Calculated properties

compound & theory & remark & 0 K thermochemical limit for the reaction [eV] \\
\hline
dissociative attachment of a free electron to BBr$_2$(SH) (gas phase, products BBr(SH)⁻ and Br) & r2SCAN-D4//ωB97X-D3(BJ) & not checked against measurements & 3.09 \\
gas-phase dissociative electron attachment e⁻ + InBr3(SMe2) → InBr3⁻ + Me2S & B2GP-PLYP-D3(BJ)//ωB97X-D3(BJ) & not checked against measurements & -1.25 \\
gas-phase EI fragmentation pathway GeH$_3$(SH) + e⁻ → GeH$_2$(SH) + H⁺ + 2e⁻ & PBE0-D3(BJ)//ωB97X-D3(BJ) & not checked against measurements & 16.93 \\
loss of H⁻ from BHF on gas-phase electron attachment to leave neutral BF & ωB97M-V//ωB97X-D3(BJ) & not checked against measurements & 1.18 \\
ion-pair production in the gas phase (e + SiCl(NH$_2$)$_3$ → Si(NH$_2$)$_3$⁺ + Cl⁻ + e) & PBE0-D3(BJ)//ωB97X-D3(BJ) & not checked against measurements & 6.90 \\
dissociative electron attachment to gas-phase As(SH)$_2$ producing As(SH)⁻ and SH & B2GP-PLYP-D3(BJ)//ωB97X-D3(BJ) & not checked against measurements & 1.25 \\
process e⁻ + NbO(NH$_2$)$_2$ → NbO(NH$_2$) + NH$_2$⁻ (dissociative attachment, gas phase) & CCSD(T)//ωB97X-D3(BJ) & not checked against measurements; some of this molecule's thresholds have a large triples correction & 3.89 \\
gas-phase dissociative ionization e⁻ + Mg(NHMe)2 → Mg(NHMe) + NHMe⁺ (rearranged) + 2 e⁻ & B2GP-PLYP-D3(BJ)//ωB97X-D3(BJ) & not checked against measurements & 9.09 \\